DFT results

We ran r²SCAN on the Ni_Co defect in MgZrIrCo in #216 (substitution level 1/8) (remark: doubtful: the cells may be in different spin or electronic states, so their differences needn't come from the stated change) and found that its substitution energy is -1.4 eV. We ran HSE on the Ni_Cr^0 defect in L12 CrNi3 (32-site supercell) and found that its density of states within about 0.4 eV of the Fermi level is 0.364 states/eV per atom, its spin polarisation near the Fermi level is 14.95 %, its net spin moment of the cell is 36.67 μB and its largest spin moment on one atom is 3.205 μB.